DFT results

In dangling bond (backed by two As and two O) with Si in place of the In near the interface of Al2O3 on In-terminated InAs(001), 1.0 Å into the InAs from interface 1, its upper cation-terminated (001) face against Al2O3; DFT-HSE06 (remark: one site in one model; one charge is only metastable; this method missed its lab check); E(+2/+1) − EV, with EV of InAs 1.09 eV